Computed values

At the DFT (r2SCAN) level, Sc3Cu4Sn2 (space group P-62m) shows a (ρλ)_max (worst transport axis) of 17.1 ×10⁻¹⁶ Ω m².
According to DFT (r2SCAN), TiCo2Al3 (space group P4/mmm) has an unscreened intraband plasma energy of 3.37 eV, a lowest plasmon frequency of 18.32 eV, an αs (opaque sample) of 46 %, a T_vis of a 10 nm film of 31 % and a mean imaginary part of the interband dielectric function from 800 to 2500 nm of 33.
At the DFT (r2SCAN) level, Ca4CuZn (space group P4/mmm) shows a NN Ca–Cu separation of 3.09 Å and a NN Ca–Zn separation of 3.14 Å.
At the DFT (r2SCAN) level, La2Au4Ga3Sn (space group P-4m2) shows a principal EFG component Vzz at the La site of 5.13 ×10²¹ V/m², a quadrupole asymmetry parameter for lanthanum of 0.30, a magnitude of the La quadrupole coupling constant of 25.6 MHz, a highest La NQR frequency of 5.43 MHz, a principal EFG component Vzz at the Sn site of -11.7 ×10²¹ V/m² and a quadrupole asymmetry parameter for tin of 0.00.
At the DFT (r2SCAN) level, TiTa4Mo (space group C2/m) shows an avg. Bader charge (Ti) of 1.00 e, an avg. Bader charge (Ta) of -0.07 e and an avg. Bader charge (Mo) of -0.73 e.
At the DFT (r2SCAN) level, NaAc(SO4)2 (space group P-1) shows a bandgap (r2SCAN, SOC not included) of 6.67 eV.
According to DFT (r2SCAN), ZrNiIn2 (space group Cmcm) has an ε2 at 0.5 eV excluding the intraband (Drude) term of 42, an ε2 at 0.75 eV excluding the intraband (Drude) term of 44, an ε2 at 1 eV excluding the intraband (Drude) term of 39, an ε2 at 1.25 eV excluding the intraband (Drude) term of 34, an ε2 at 1.5 eV excluding the intraband (Drude) term of 26 and an ε2 at 2 eV excluding the intraband (Drude) term of 20.
At the DFT (r2SCAN) level, Cu2NiSe4 (space group P-1) shows a Weiss temperature θW of 88 K.
According to DFT (r2SCAN), CuNbSe2 (space group P63mc) has an ε2 at 3 eV excluding the intraband (Drude) term of 11 and an ε2 at 5 eV excluding the intraband (Drude) term of 7.9.
At the r2SCAN shifted to the HSE06 gap level, K2AuO2 (space group I4/mmm) shows a real part of the refractive index at 589 nm with the electric field perpendicular to c of 1.38 and a refractive index for 589 nm light polarised parallel to the c-axis of 2.28.
At the DFT (r2SCAN) level, Li2PuMo2O10 (space group P-1) shows an effective density of states for holes at T = 300 K of 1.5e+21 cm^-3, a separation of the two highest valence bands in the VBM spin channel of 0.18 eV and a magnitude of the VBM offset between spin channels of 0.59 eV.
At the hybrid DFT (HSE06) level, Sr7Sn3N2 (space group Cmmm) shows a calculated E_gap of 0.00 eV.
At the DFT (r2SCAN) level, Dy2O2Te (space group I4/mmm) (remark: 4f levels left out) shows a rate of change of the band gap with pressure of 12.8 meV/GPa, a calculated band gap volume deformation potential of -1.12 eV, a calculated V(∂Eg^dir/∂V) of -1.81 eV and a bulk modulus under hydrostatic loading of 87.3 GPa.
At the DFT (r2SCAN) level, Au5Zn (space group Cmmm) shows an Au 5d electron count per atom (filled states) of 9.8, an occupied Au 5d band center relative to the Fermi level of -4.57 eV, a Zn 3d electron count per atom (filled states) of 10 and an occupied Zn 3d band center relative to the Fermi level of -7.80 eV.
According to r2SCAN shifted to the HSE06 gap, YbWN3 (space group C2/c) has a static index of refraction (electronic only) of 2.48, a clamped-ion dielectric permittivity ε(∞) of 6.15, an optical constant n at 589 nm of 2.64, a Δn (long-wavelength limit) of 0.087, a Δn at 589 nm of 0.106 and an Abbe number of 8.9.
According to r2SCAN+rVV10 shifted to the HSE06 gap, Bi2SnTe4 (space group R-3m) has a static index of refraction (electronic only) of 5.44, a clamped-ion dielectric permittivity ε(∞) of 29.6, an optical constant n at 589 nm of 5.07, a Δn (long-wavelength limit) of 0.259, a Δn at 589 nm of 0.381 and an absorption threshold for vertical transitions at α = 1 μm⁻¹ of 1.01 eV.
According to r2SCAN+SOC, CuIrS2 (space group R-3m) has a valence-band spin-splitting energy of 0.00 meV, a coefficient α of the SOC-induced valence-band spin splitting of 0.00 eV Å, a spin-splitting energy ΔE (CB) of 0.00 meV and a linear spin-splitting coefficient of the conduction band of 0.00 eV Å.
At the r2SCAN+rVV10 shifted to the HSE06 gap level, C14H8Br2S2 (space group C2/c) shows an absorption threshold for vertical transitions at α = 1 μm⁻¹ of 3.81 eV, a calculated blueshift of the absorption onset from the bandgap of 0.07 eV, an absorption threshold for vertical transitions at α = 10 μm⁻¹ of 4.38 eV, an optical absorption coefficient for vertical transitions at a wavelength of 589 nm of 0.00 per μm and a limiting efficiency of a 0.5-micrometre-thick solar cell based on the direct absorption spectrum of 0.2 %.
According to DFT (r2SCAN), Mg2RuRhAs2 (space group Ibam) has a magnitude of the Ru quadrupole coupling constant of 37.2 MHz, a highest Ru NQR frequency of 11.1 MHz, a principal EFG component Vzz at the Rh site of 3.21 ×10²¹ V/m², a quadrupole asymmetry parameter for rhodium of 0.47, a principal EFG component Vzz at the As site of -12.2 ×10²¹ V/m² and a quadrupole asymmetry parameter for arsenic of 0.10.
According to r2SCAN+rVV10, C14H10N2O2 (space group P-1) has an energy above the ground-state hull of 248 meV per atom, a cohesion energy of 5.32 eV per atom and a volumetric mass density of 1.48 g/cc.
At the DFT (r2SCAN) level, Hf5CrRu4 (space group Pmma) shows an average volume of hafnium atoms by Bader partitioning of 13.4 Å³, an average volume of chromium atoms by Bader partitioning of 17.7 Å³ and an average volume of ruthenium atoms by Bader partitioning of 21.1 Å³.
At the DFT (r2SCAN) level, TaCoIrPt (space group Pmmm) shows a plasma frequency ωp of 3.19 eV, an rms Fermi velocity ⟨v_F²⟩^(1/2) of 4.33 ×10⁵ m/s, a ρλ of 26.6 ×10⁻¹⁶ Ω m², a minimum plasma energy ħω_p of 2.17 eV, a maximum Drude plasma frequency of 3.68 eV and a resistivity scaling figure of merit ρλ for the best axis of 20.1 ×10⁻¹⁶ Ω m².
At the DFT (r2SCAN) level, VCoIr2 (space group P4/mmm) shows a N_3d(EF) of V in states/(eV·V atom) of 0.63, a N_3d(EF) of Co in states/(eV·Co atom) of 0.60 and a N_5d(EF) of Ir in states/(eV·Ir atom) of 0.46.
According to r2SCAN shifted to the HSE06 gap, Mg10TiSnO8(BO3)4 (space group C2/m) has a 589 nm refractive index for polarization 24° off the c-axis of 1.73, a refractive index nb at 589 nm of 1.76 and a real part of the refractive index at 589 nm with the electric field 13° off the a axis of 1.78.
According to DFT (r2SCAN), Hf5Mn4In (space group P4/mmm) has a density of states at the Fermi energy of 0.67 per eV per atom.
According to DFT (r2SCAN), YNi2In3 (space group P6/mmm) has a ΔHf of -0.29 eV per atom.
According to r2SCAN+rVV10, BaMgAgSb2 (space group I-4m2) has a magnitude of the Mg quadrupole coupling constant of 0.736 MHz, a highest Mg NQR frequency of 0.221 MHz, a principal EFG component Vzz at the Ag site of -0.09 ×10²¹ V/m², a quadrupole asymmetry parameter for silver of 0.00, a principal EFG component Vzz at the Sb site of 21.6 ×10²¹ V/m² and a quadrupole asymmetry parameter for antimony of 0.53.
According to DFT (r2SCAN), LaZnGa (space group P63mc) has a calculated E_gap of 0.00 eV.
At the hybrid DFT (HSE06) level, Cs2AgPdO4 (space group Amm2) shows a calculated smallest direct gap of 1.62 eV.
At the hybrid DFT (HSE06) level, K3PmHo2Se6 (space group C2/m) (remark: 4f levels left out) shows a calculated smallest direct gap of 3.20 eV.
According to DFT (r2SCAN), SrCu4Sn (space group F-43m) has a ΔHf of -0.09 eV per atom.
At the DFT (r2SCAN) level, TaNb2Si6 (space group C222) shows a C44 of 147 GPa, a C55 of 147 GPa and a C66 of 153 GPa.